Calculated properties

| compound | case | functional | remark | result |
|---|---|---|---|---|
| NH₂NH adsorbed on TiN(100) exposing both N and Ti atoms | - | r2SCAN+rVV10//rev-vdW-DF2 | the same calculation in rev-vdW-DF2 missed its lab check | formation energy (against NH3(g) and H2(g)) 0.93 eV |
| O* on Ru(101̄5) with 5.9 pre-adsorbed C₂H₅* per nm² | slab area 1.35 × 10⁻¹⁴ cm² per cell | r2SCAN+rVV10//rev-vdW-DF2 | the same calculation in rev-vdW-DF2 missed its lab check on clean surfaces; the layer rearranges into a lower form than its reference; the search may have missed a lower arrangement of the layer | formation energy (against H2O(g) and H2(g)) -0.38 eV; change in adsorption energy from the clean surface (positive if weaker) 0.44 eV |
| SiF₂CH₃ adsorbate on IrSi(011) with Si termination, indexed with axes b < a < c | - | optB88-vdW//rev-vdW-DF2 | the same calculation in rev-vdW-DF2 missed its lab check; some starts fell apart, so it may be short-lived | formation energy (against CH4(g), SiH4(g), HF(g) and H2(g)) -3.68 eV |
| Mo(cyclo[CCHCHCHCHCH]) adsorbed on Mo(110) | - | optB88-vdW//rev-vdW-DF2 | the same calculation in rev-vdW-DF2 missed its lab check | formation energy (against Mo(s), CH4(g) and H2(g)) 5.33 eV |
| F on O's site in amorphous In-Ga-Zn oxide (In:Ga:Zn = 1:3:6) | at an O site originally bonded to Ga at 1.87 Å, Zn at 1.97 Å, Zn at 2.05 Å, Zn at 2.05 Å, Fermi level at the conduction band minimum, against ½F2 and ½O2 | DD-PBE0 | a learned potential made the glass; not checked against measurements; one site in one model; includes a lasting rearrangement of the glass | formation energy (charge +1) -0.18 eV |
| CH₃C(CH₂)CH₂ on tetragonal MoSi₂(112) with Si termination | - | optB88-vdW//rev-vdW-DF2 | the same calculation in rev-vdW-DF2 missed its lab check | formation energy (against CH4(g) and H2(g)) 2.39 eV |
| C-precovered Rh(111) (4.0 C per nm²) with adsorbed NH | slab area 1.01 × 10⁻¹⁴ cm² per cell | rev-vdW-DF2 | this method missed its lab check on clean surfaces; the layer rearranges into a higher form than its reference, and a lower one may exist | formation energy (against NH3(g) and H2(g)) 0.08 eV; change in adsorption energy from the clean surface (positive if weaker) 0.33 eV |
| interstitial O in non-crystalline In-Ga oxide of metal ratio In:Ga = 1:2 | at a site where it rests at charge 0 as a peroxide ion, with O bonded to Ga at 1.97 Å, Ga at 1.99 Å, and O bonded to Ga at 2.13 Å, In at 2.23 Å, Fermi level at the conduction band minimum, against ½O2 | HSE06 | a learned potential made the glass; not checked against measurements, and a related check on crystals missed; one site in one model | formation energy (charge 0) 1.15 eV; formation energy (charge -2) -0.84 eV |
| substitutional F at the O site in a-InGaZnO with In:Ga:Zn = 2:1:1 | at an O site with original Zn–O bonds of 1.91 and 1.95 Å and In–O bonds of 2.13 and 2.14 Å, EF at the CBM, referenced to ½F₂ and ½O₂ | DD-PBE0 | a learned potential made the glass; not checked against measurements; one site in one model; may include the glass's own relaxation | formation energy (charge +1) -0.10 eV |
| Hf(N(CH3)2)4(NH) adsorbed on Hf/N-terminated HfN(100) | - | rev-vdW-DF2 | this method missed its lab check; the program warned about an electronic state | formation energy (against Hf(s), CH4(g), NH3(g) and H2(g)) 0.63 eV |
| CHC_ad on the mixed Co–Si termination of CoSi(100) already covered by Si adatoms at an areal density of 13.7 nm⁻² | slab area 1.17 × 10⁻¹⁴ cm² per cell | optB88-vdW//rev-vdW-DF2 | the same calculation in rev-vdW-DF2 missed its lab check on clean surfaces | formation energy (against CH4(g) and H2(g)) 3.02 eV; change in adsorption energy from the clean surface (positive if weaker) -0.20 eV |
| Ir(CH₂CHCH₂) adsorbed on IrAl(110) exposing both Al and Ir atoms | - | rev-vdW-DF2 | this method missed its lab check | formation energy (against Ir(s), CH4(g) and H2(g)) 3.07 eV |
| molecular O₂ at an interstitial site in a-Ga₂O₃ | void-adjacent site where it sits as triplet O₂ in charge state 0, neither O bonded to a metal, EF at the CBM, relative to O₂ gas | r²SCAN | a learned potential made the glass; not checked against measurements, and a related check on crystals missed; without dispersion; one site in one model | formation energy (charge 0) 0.26 eV; formation energy (charge -1) -0.71 eV; formation energy (charge -2) -1.61 eV |
| SiH₂OCH(CH₃)₂ on the Si-terminated (021) facet of TiSi₂ in the C49 structure (axis convention a < c < b) | - | rev-vdW-DF2 | this method missed its lab check | formation energy (against CH4(g), H2O(g), SiH4(g) and H2(g)) 0.28 eV |
| an O vacancy holding one H in amorphous InGaZnO4 (cooled at 270 K/ps) | mean over sites, Fermi level at the conduction band minimum, against ½O2 and ½H2 | HSE06 | a learned potential made the glass; not checked against measurements | formation energy (charge +1) 3.13 eV |
| adsorbed Mo(HBr)(NH)Br₃ on β-phase Mo₂N(001) with a mixed Mo–N termination | - | r2SCAN+rVV10//rev-vdW-DF2 | the same calculation in rev-vdW-DF2 missed its lab check | formation energy (against Mo(s), HBr(g), NH3(g) and H2(g)) -6.73 eV |
| O vacancy near the amorphous HfO₂/amorphous InGaZnO₄ interface | with the Fermi level at the a-InGaZnO₄ VBM and O₂ molecules as reference state, 5.2 Å into a-InGaZnO₄ from interface 2, bonds to 1 gallium and 2 indium | r²SCAN | one site in one model; includes a wider rearrangement of the stack; not converged with the cell's size; a lower structure may be missing; not checked against measurements | formation energy (charge +2) -0.05 eV |
| Cl on O's site in amorphous In-Ga-Zn oxide (In:Ga:Zn = 1:2:1) | mean over sites, Fermi level at the conduction band minimum, against ½Cl2 and ½O2 | HSE06 | a learned potential made the glass; not checked against measurements | formation energy (charge +1) 1.68 eV |
| C* on N-precovered, Al/Sc-terminated Al₃Sc(111) (14.6 N/nm²) | slab area 1.16 × 10⁻¹⁴ cm² per cell | RPBE//rev-vdW-DF2 | the same calculation in rev-vdW-DF2 missed its lab check on clean surfaces; the surface itself rearranges; the layer rearranges into a higher form than its reference, and a lower one may exist; the layer has a lower arrangement that the search missed; may include a further rebuilding of the surface | formation energy (against CH4(g) and H2(g)) 0.63 eV |
| V_O near the Al₂O₃/4H-SiC(0001) interface | 4.8 Å into the amorphous Al2O3 from interface 1, the Si face, (0001), of 4H-SiC against Al2O3, at a site bonded to 4 Al, Fermi level at the VBM of 4H-SiC, against O2 molecules | r²SCAN | one site in one model; a lower structure may be missing; not checked against measurements | formation energy (charge +2) 4.44 eV |
| AlCpCl adsorbed on Al-terminated Al3Ta(110) | - | rev-vdW-DF2 | this method missed its lab check | formation energy (against Al(s), CH4(g), HCl(g) and H2(g)) 3.30 eV |
| silicon vacancy (V_Si) in the vicinity of the Si(001)-HfO₂ interface | 0.3 Å into the Si from interface 1, the upper (001) face of Si against HfO2, at a site bonded to 2 O + 2 Si, Fermi level at the VBM of Si, against Si | r²SCAN | one site in one model; not converged with the cell's size; not checked against measurements | formation energy (charge -3) 5.62 eV |
| SiH₂N(CH₃)₂ on a ScSi(010) surface terminated by both Sc and Si atoms (indexed with c < a < b) | - | optB88-vdW//rev-vdW-DF2 | the same calculation in rev-vdW-DF2 missed its lab check; the program warned about an electronic state | formation energy (against CH4(g), NH3(g), SiH4(g) and H2(g)) -0.01 eV |
| N(CH₃)₂ adsorbed on the Al-terminated RuAl(100) surface | - | optB88-vdW//rev-vdW-DF2 | the same calculation in rev-vdW-DF2 missed its lab check | formation energy (against CH4(g), NH3(g) and H2(g)) 0.73 eV |